Calculated properties

According to HSE06 on r2SCAN geometries, a missing phosphorus atom in the phosphorus-terminated core of the 90° Shockley partial in InP [F-43m, no. 216] (Burgers vector 1/6⟨112⟩, line along ⟨110⟩, glide plane (111), core structure: glide set, with the double-period reconstruction, one defect per 16.7 Å of line) (remark: the same calculation in r2SCAN missed its lab check in Si; includes the potential of a charged line, which depends on the cell; a neighbour fills the vacancy at the core or in the bulk) has a binding energy to the dislocation (positive = attractive) at a Fermi level 0.55 eV above the VBM of 1.17 eV and a binding energy to the dislocation (positive = attractive) at a Fermi level 1.35 eV above the VBM of 2.27 eV.

At the r2SCAN+rVV10 level, a surface O atom (bonded to H and Hf, and to Al of the adsorbate; level with the adsorbate-free surface's top heavy atom) beside the adsorbed product of the step O-H* + AlMe3 → O-AlMe2* + CH4 on hydroxyl-terminated monoclinic HfO2 (-111) (terminal OH: 2.3 nm⁻², bridging OH: 2.3 nm⁻², H2O: 2.3 nm⁻²) (adsorbate coverage of 0.76 per nm²) (remark: the product may have lower forms) shows a d(O–H) of 0.97 angstrom, a d(O–Hf) of 2.20 angstrom and a d(O–Al_ads) of 1.81 angstrom.

According to PBEsol, the band of the rock of NH2 bonded to Hf (mixed with the Hf-N stretch of NH2 bonded to Hf; 2 modes per cell) at the reacting site after the step O-HfBr3* + NH3 → O-HfBr2(NH2)* + HBr (earlier: HfBr4 binds at O-H and loses Br as HBr) on (101) surface of α-cristobalite SiO2 with 4.9 Q³ silanols/nm² (computational cell 1.6 nm² in area) (remark: not checked against measurements; another conformer than in r2SCAN+rVV10; the product may have lower forms; less sure, as it couples to atoms that were held; rough, from few k-points) has a per-cell infrared absorption intensity summed over x and y in the surface plane of 70 km/mol.

At the ωB97X-D3(BJ) level, the pre-reaction complex of the gas-phase protolysis IrCl3 + H2O2 → Ir(OOH)Cl2 + HCl (triplet spin state) shows a r(H–Cl) for the bond made in the reaction of 2.20 angstrom and a bond order (Mayer) of the H–Cl bond formed on going from reactants to products of 0.12.

At the r2SCAN level, cleavage through a sheet of Mn on Mo sites in the (001) plane of MoSi2 [I4/mmm] (C11b structure, 2.44 Mn per nm² or 1 per 4 primitive cells of the plane, neutral cell, cut between atomic planes 1.33 Å apart, with Si outermost on both sides, with Mn on the relaxed surface after cleaving) shows a work function φ (of the face with Mn) of 4.74 eV.

At the r2SCAN level, bulk SiGe (F-43m) in which 3.12% of the silicon sites are occupied by beryllium (impurity density 7.3×10²⁰ cm⁻³) (ordered alloy, neutral dopants in a periodic supercell, undoped r2SCAN lattice parameters, without SOC) (remark: the same calculation in HSE06 missed its lab check) shows a calculated band gap change of the undoped host at the same hole concentration in a jellium background of 0.032 eV, a Drude effective mass of the pure host with as many valence-band holes on a homogeneous negative background of 0.349 m0 and an unscreened plasmon energy of the undoped host at matched hole density in a homogeneous neutralizing background of 2.41 eV.

According to DD-RSH-CAM, a Ti_{i} center in ferroelectric LiTaO3 [R3c, no. 161] (remark: a lower state may be missing; the guest may have taken a host atom's site; less sure for a partly filled d or f shell; this method missed its lab check) has a charge-state transition level (3+/+) under the CBM of 0.77 eV and a charge-state transition level (+/0) under the CBM of 0.59 eV.

According to r2SCAN+rVV10, the reaction GeH4(g) → GeH3* + H* (dissociative adsorption; GeH3 goes to the Al atom and H to the N atom) at two top atoms that face each other across a trough (bare Al and bare N) on clean AlN(10-10) surface (slab model with a 1.23 nm² lateral cell) has a net charge of the reacting Al atom from Bader analysis of the transition state of 2.42 e, a net charge of the reacting N atom from Bader analysis of the transition state of -2.30 e, a net charge of the reacting Ge atom from Bader analysis of the transition state of 0.97 e and a net charge of the reacting H atom from Bader analysis of the transition state of 0.02 e.

At the BEEF-vdW on rev-vdW-DF2 geometries level, an ordered monolayer of the phosphonic acid C18H39O3P (R-PO(OH)2 → RPO3H* + ½ H2, R = octadecyl) on clean Ni(111) (molecular coverage 3.85 nm⁻², 1 per periodic cell) (remark: not checked against measurements) shows a reaction energy per molecule relative to the uncoated surface and gas-phase molecules (negative = favorable) of -2.07 eV and a φ (uncoated substrate) of 5.28 eV.

At the RPBE at r2SCAN's lattice level, the Mg_{Sc}-N_{O} complex in cubic Sc2O3 [Ia-3, no. 206] (charge +3, C1 symmetry, local vibrational mode: the 2nd highest of 2, an asymmetric O-N-O stretch) (remark: its lab check passed, but had no case like this) shows a ν_harm of 884 cm-1.

According to HISS, N vacancy near the amorphous Al2O3/amorphous Si3N4 interface (3-coordinated site (all Si) in amorphous Si3N4, 3.1 Å away from interface 2) (remark: one site in one model; a metastable level in HSE06; the same calculation in HSE06 missed its lab check) has an ε(0/-1) − E_VBM, a-Si3N4 of 2.77 eV.

According to r2SCAN ΔSCF, the V_{Ga}-V_{Sb} complex in GaSb-I (charge -2, atom: Ga with 3 Sb at 2.61 to 2.62 Å, 3.2 Å from the defect) (remark: such values missed their lab check, which had only other elements; one k-point can split like atoms by about 0.3 eV) has an initial-state term of ΔEB(Ga 2p) (defective minus perfect crystal) of 0.25 eV.

At the LAK on r2SCAN+rVV10 geometries level, P-3m1 HfS2 doped with 1.7×10^21 cm^-3 V on Hf sites (11.1% substitution) (non-SOC calculation, bulk layered phase, ordered array of charge-neutral dopants, undoped lattice constants from r2SCAN+rVV10) (remark: not checked against measurements; one dopant per cell can't show mixed charge states) shows a no. of free carriers per dopant (host conduction or valence band) of 0.00.

At the HSE06 ΔSCF on r2SCAN+rVV10 geometries level, an N atom (in C4H13N2OZr; bonded to 2 C and Zr; accepting an H bond from O; one of 2 alike) of the adsorbed product of the step O-Zr(NMe2)3* + H2O → O-Zr(NMe2)2(OH)* + HNMe2 (earlier: Zr(NMe2)4 binds at O-H and loses NMe2 as HNMe2) on (0001) face of hexagonal-phase La2O3 after hydroxylation, with OH at an areal density of 10.0 nm⁻² (adsorbate coverage of 0.83 per nm²) (remark: not checked against measurements; one of several forms of this termination; the surface is metastable, as it has a lower form; the product may have lower forms; a little less sure, as it converged slowly) shows a change in N 1s binding energy from that of N bonded to 2 C and Zr in tetrakis(dimethylamino)zirconium vapour of -1.96 eV.

According to optB88-vdW//rev-vdW-DF2, *C2H5 → *CH3 + *CH2 on the Al-terminated (100) facet of NiAl (remark: not checked against measurements) has a ΔE_rxn (species adsorbed separately) of -0.67 eV.

At the r2SCAN on HSE06 geometries level, the F_{O}-N_{O} complex in theta-Al2O3 (charge +1, spin 1/2, on the O site with 3 Al at a mean 1.83 Å and the O site with 3 Al at a mean 1.79 Å, about C1 symmetry, nucleus: Al with 3 O at 1.75 to 1.79 Å and 1 N at 1.84 Å, 1.84 Å from the atom with the most spin) (remark: the isotropic part lacks core polarization) shows an isotropic ²⁷Al HFCC of -34.7 MHz and a b(²⁷Al) = (A∥ − A_iso)/2 of 0.65 MHz.

At the HSE06 level, V_O + S near the interface of a-HfO2 on a-InGaZnO4 (0.0 Å deep in a-HfO2, measured from interface 1) (remark: one site in one model; includes a wider rearrangement of the stack; a lower structure may be missing; the defect moves or rebonds away from this site; not checked against measurements) shows a S binding energy with EF at the valence band edge of a-InGaZnO4 (free-atom reference, positive = bound) of 11.63 eV and a binding energy Eb referenced to an isolated S atom, positive for a bound state, for the Fermi level at the middle of the amorphous InGaZnO4 band gap of 6.38 eV.

At the HSE06 level, a Cu_{Ga} center in GaAl3P4 [P-43m, no. 215] (atomically ordered alloy) (remark: less sure for a partly filled d or f shell; a charge may not be stable; this method missed its lab check) shows a charge-state transition level (+/0) referenced to the VBM of 0.02 eV and a charge-state transition level (+/0) under the CBM of 2.29 eV.

At the HSE06 level, a Ti_{Y} center in cubic Y2O3 (6-coordinate Y site, mean Y–O bond length 2.28 Å, spin-only moments 1 μB (charge 0) and 2 μB (charge -1)) (remark: from an extrapolated curve; such values missed their lab check) shows a lattice relaxation energy in charge state -1, starting from the relaxed structure of charge state 0 of 1.14 eV and a Huang–Rhys factor in charge state -1, starting from the geometry of charge state 0 of 21.

According to r2SCAN, a Ga atom (neighbours O at 1.81, 1.85 and 1.87 Å; H at 1.63 Å; nearest metal Ga at 3.00 Å; 1.63 Å from the defect) at an O vacancy holding two H (charge +2; as one H on metal and a hydroxyl; the missing O was bonded to 3 Ga and 1 Zn; nearest metals Ga at 1.8 Å, Ga at 2.0 Å, Ga at 2.4 Å, Zn at 2.7 Å and Ga at 3.5 Å) in amorphous InGaZnO_x (In/Ga/Zn molar ratio 1/4/1) (remark: such values missed their lab check; a learned potential made the glass) has a ⁷¹Ga quadrupole coupling constant (C_Q) of -18.5 MHz and a ηQ of 0.49.

According to one-shot HSE06 on r2SCAN+rVV10 orbitals and geometries, an isolated slab with 6 metal-atom layers built from bulk P21/c Hf0.5Zr0.5O2 in the (001) orientation (Hf–Zr plane-alternated film, 2×1 periodicity, bare, 2 In_Hf and 1 V_O per cell of area 53 Å², dopants in the middle layers) (remark: not checked against measurements) has a solution energy per In, taking up bixbyite In2O3 and giving off monoclinic HfO2 of 0.899 eV per In.

According to DD-r2SCAN, a C_{i} center in baddeleyite (ZrO2) (spin magnetic moments of 1 and 0 μB in charge states +1 and 0, respectively) (remark: one charge is never the lowest (negative U); the host also self-traps holes; such barriers missed their lab check, and real ones can be far lower) has a Marcus barrier for hole capture in charge state 0 of 1.23 eV.

According to r2SCAN+rVV10, an isolated slab with 6 metal-atom layers built from bulk P21/c Hf0.5Zr0.5O2 in the (-111) orientation (Hf and Zr in alternate planes, 2×1 cell, bare, doped with 1 Si for Hf per 88 Å² cell, dopants in the second cation layer) (remark: not checked against measurements; the k-mesh can miss a band edge) has an ionisation energy at the face closer to the dopants of 6.65 eV, an ionisation potential of the surface furthest from the dopants of 6.83 eV, an electron affinity of the surface near the dopants of 2.79 eV, an electron affinity (EA) at the face farther from the dopants of 2.98 eV and a calculated E_gap (counting any surface states) of 3.86 eV.

According to RPBE//rev-vdW-DF2, the reaction Ti(C6H6)2* → Ti(cyclo[CCHCHCHCHCH])(C6H6)* + H* on Si-terminated C54-TiSi2(111) precovered with 1.7 C6H6 per nm² (slab area 1.82 × 10⁻¹⁴ cm² per cell) (remark: the barrier may be too low, as DFT didn't follow the whole path; it binds differently on the clean surface) has a ΔEa,app (covered − clean), with gas-phase reference states of 0.32 eV.

According to DD-r2SCAN, the C_{O}-Mo_{In} complex in cubic In2O3 (ground-state configuration in each charge state) (remark: not checked against measurements) has a lowest diagonal component of the elastic dipole tensor in its principal axes, for charge state +3 and a Fermi level at the valence band edge (positive if it swells the crystal) of 1.4 eV, an intermediate principal value of the elastic dipole tensor (positive = expansive) for charge state +3, Fermi level at the VBM of 4.5 eV and a largest principal elastic dipole component, q = +3, Fermi level referenced to and set at the VBM (positive sign for lattice dilation) of 10.6 eV.

At the HSE06 on r2SCAN+rVV10 geometries level, a ZrS2-supported HfSSe layer (Se-Hf-S bottom to top) in AbC AbC registry (stacking sequence read from the bottom up, capital letters denote anions, lattice-matched by strain) (remark: not checked against measurements) shows a calculated E_gap of 1.29 eV.

According to r2SCAN+rVV10, one Pb atom on free-standing monolayer 1H-MoS2 with three empty S columns about one ring (at the transition state for passing through) has an atom–sheet distance, measured from the sheet's mid-plane of 0.00 angstrom, a net atomic charge of Pb from Bader analysis of -0.59 e, a Hirshfeld atomic spin moment, Pb of 0.04 μ_B, a total magnetization of 0.0 μ_B, a d_min(Pb–Mo) of 2.56 angstrom and an energy required to deform the sheet of 3.38 eV.

At the rev-vdW-DF2 level, the H-elimination step Mo((CH3)3CN)2(N(CH3)2)2* → Mo(CH3C(CH2)(CH3)N)((CH3)3CN)(N(CH3)2)2* + H* on an Mo(110) surface carrying 24.0 B atoms nm⁻² (slab area 1.75 × 10⁻¹⁴ cm² per cell) (remark: this method missed its lab check on clean surfaces' barriers; the barrier may be far too high, as the path may not begin at the reactant's lowest pose; the search may have missed a lower arrangement of the layer) shows a forward barrier Ea,fwd, referenced to the adsorbed reactant of 1.81 eV.

According to r2SCAN on HSE06 geometries, the Si_{B}-V_{B} complex in cubic BN (charge +1, spin 3/2, about Cs symmetry, nucleus: Si with 4 N at 1.65 to 1.71 Å, part of the defect, 4.03 Å from the atom with the most spin) has a site spin magnetisation (Voronoi-cell integration) of 0.003 electrons.

At the ωB97M-V//ωB97X-D3(BJ) level, gaseous NbO(OH)(OiPr) (name: hydroxo(isopropoxo)oxoniobium) (remark: not checked against measurements) shows an adiabatic electron affinity (AEA) of 0.93 eV.

At the collision theory for hard spheres 5 Å across level, the insertion reaction PtCl2(CO)2 + SiHCl → Pt(SiHCl2)Cl(CO)2 in the gas phase (remark: not checked against measurements; no saddle was found, and the real rate may be far lower; may be far slower at low pressure) shows a log10 of an upper limit on the rate constant (cm³ molecule⁻¹ s⁻¹) at 100 °C in the high-pressure limit of -9.5, a log10 of an upper limit on the rate constant (cm³ molecule⁻¹ s⁻¹) at 200 °C in the high-pressure limit of -9.5, a log10 of an upper limit on the rate constant (cm³ molecule⁻¹ s⁻¹) at 300 °C in the high-pressure limit of -9.4 and a log10 of an upper limit on the rate constant (cm³ molecule⁻¹ s⁻¹) at 400 °C in the high-pressure limit of -9.4.

According to r2SCAN, Mn diffusing along the Σ11 (113)[1-10] STGB of fcc Rh (remark: this method missed its lab check) has a Mn–V pair migration energy along [1-10] (Rh sites) of 0.93 eV, a Mn–V pair migration energy along [33-2] (Rh sites) of 1.85 eV, an energy barrier for Mn interstitial or interstitialcy migration along [1-10] of 1.73 eV and an energy barrier for Mn interstitial or interstitialcy migration along [33-2] of 1.73 eV.